Crystal & Space group & Case & Method & Result & measured \\
\hline
rhombohedral S3Te2Zn5 & R3m & - & r²SCAN & lowest optical phonon at the zone centre (negative if imaginary) 33.79 cm⁻¹ & - \\
spinel cadmium thiochromite & - & (001) in-plane biaxial strain of -1% & GGA-PBE & lowest optical phonon at the zone centre (negative if imaginary) 92.10 cm⁻¹ & - \\
monoclinic Al2S3 (aluminium sulphide) & Cc & - & PET-OMat-S (machine-learned potential) & lowest optical phonon at the zone centre (negative if imaginary) 88.15 cm⁻¹ & - \\
wurtzite aluminum monophosphide & P63mc & - & LDA & lowest optical phonon at the zone centre (negative if imaginary) 99.70 cm⁻¹; mean electronic relative permittivity 8.462 & AlP (F-43m): electronic permittivity = 7.54 \\
NbAs & I41md & on the lattice of NbP & PET-OMat-S (machine-learned potential) & lowest optical phonon at the zone centre (negative if imaginary) 160.5 cm⁻¹ & - \\
monoclinic GaIn4P3Sb2 & Cm & - & PET-OMat-S+D3(BJ) (machine-learned potential) & lowest optical phonon at the zone centre (negative if imaginary) 30.98 cm⁻¹ & - \\
orthorhombic Cr2MoN4Ru & Pmm2 & - & SevenNet-0 (machine-learned potential) & lowest optical phonon at the zone centre (negative if imaginary) 52.59 cm⁻¹ & - \\
ferroelectric lithium metaniobate & - & ε_[11-20] = +2.4%, uniaxial & GGA-PBE & lowest optical phonon at the zone centre (negative if imaginary) 139.2 cm⁻¹ & - \\
SeTeW & - & two-dimensional structure, biaxially strained in plane by -2% & GGA-PBEsol & lowest optical phonon at the zone centre (negative if imaginary) 139.8 cm⁻¹ & - \\
orthorhombic As2Nb3P2Ta & Pmm2 & - & GGA-PBEsol & lowest optical phonon at the zone centre (negative if imaginary) 77.10 cm⁻¹ & - \\
SSe3SiSn & - & two-dimensional structure, using the SnGeSSe3 cell parameters & PET-OMat-S+D3(BJ) (machine-learned potential) & lowest optical phonon at the zone centre (negative if imaginary) 84.07 cm⁻¹ & - \\
monoclinic Na6O8SiW & P2 & - & PET-OMat-S (machine-learned potential) & lowest optical phonon at the zone centre (negative if imaginary) 72.23 cm⁻¹ & - \\
tetragonal GePdSi & P4/nmm & - & PET-OMAD-S (machine-learned potential) & lowest optical phonon at the zone centre (negative if imaginary) -127.7 cm⁻¹ & - \\
Al2PAs & R3m & on the lattice of Ga2PAs & GFN1-xTB (tight binding) & lowest optical phonon at the zone centre (negative if imaginary) 76.48 cm⁻¹ & - \\
hexagonal cadmium(II) telluride & P63mc & ε_[1-100] = +1%, uniaxial & Stillinger-Weber (force field) & lowest optical phonon at the zone centre (negative if imaginary) 47.38 cm⁻¹ & - \\
YScN2 & P4/mmm & - & PET-OMat-S (machine-learned potential) & lowest optical phonon at the zone centre (negative if imaginary) -117.4 cm⁻¹ & - \\
tetragonal AlCoCuTi & P4mm & - & PET-OMat-S (machine-learned potential) & lowest optical phonon at the zone centre (negative if imaginary) 142.6 cm⁻¹ & - \\
rhombohedral AsBiK4Zn & R3m & (10-10) in-plane biaxial strain of -0.5% & GGA-PBE & lowest optical phonon at the zone centre (negative if imaginary) 24.64 cm⁻¹ & - \\
cubic BN (boron nitride) & F-43m & ε_[111] = -1.5%, uniaxial & GFN1-xTB (tight binding) & lowest optical phonon at the zone centre (negative if imaginary) 1009 cm⁻¹ & - \\
trigonal Te & P3121 & - & r2SCAN+rVV10 & lowest optical phonon at the zone centre (negative if imaginary) 87.87 cm⁻¹ & - \\
antifluorite dicopper telluride & - & at 9 GPa & GGA-PBE & lowest optical phonon at the zone centre (negative if imaginary) 125.0 cm⁻¹ & - \\
CoNiGeSi & Pmm2 & - & GGA-PBEsol & lowest optical phonon at the zone centre (negative if imaginary) 147.3 cm⁻¹ & - \\
hcp metallic silver & - & - & PBE+D4 & lowest optical phonon at the zone centre (negative if imaginary) 72.33 cm⁻¹ & - \\
orthorhombic N2OTi2 & Cmc21 & - & MACE-MPA-0 (machine-learned potential) & lowest optical phonon at the zone centre (negative if imaginary) 80.05 cm⁻¹ & - \\
rhombohedral O3SeSn2 & R-3m & - & WC & lowest optical phonon at the zone centre (negative if imaginary) 57.70 cm⁻¹ & - \\
CuPt-ordered AsIn2P & - & (0001) in-plane biaxial strain of +1.5% & GGA-PBE & lowest optical phonon at the zone centre (negative if imaginary) 48.08 cm⁻¹ & - \\
trigonal Cd3S2Te & P3m1 & -3% biaxial strain in (0001), no Poisson relaxation & Stillinger-Weber (force field) & lowest optical phonon at the zone centre (negative if imaginary) 58.87 cm⁻¹ & - \\
TaWGe2Si2 & C2 & - & PET-OMat-S (machine-learned potential) & lowest optical phonon at the zone centre (negative if imaginary) 111.9 cm⁻¹ & - \\
rhombohedral MoS2Se2W & R3m & at 1 GPa & PBE+D3(BJ) & lowest optical phonon at the zone centre (negative if imaginary) 33.97 cm⁻¹ & - \\
orthorhombic TaW7 & Cmmm & - & GFN1-xTB (tight binding) & lowest optical phonon at the zone centre (negative if imaginary) 41.48 cm⁻¹ & - \\
tetragonal CdTe3Zn2 & I-4m2 & - & PET-MAD-S 1.6 (machine-learned potential) & lowest optical phonon at the zone centre (negative if imaginary) 43.23 cm⁻¹ & - \\
rhombohedral In2SSe & R3m & strained +2.25% in shear between [1-100] and [0001] & PBE+D3(BJ) & lowest optical phonon at the zone centre (negative if imaginary) 40.37 cm⁻¹ & - \\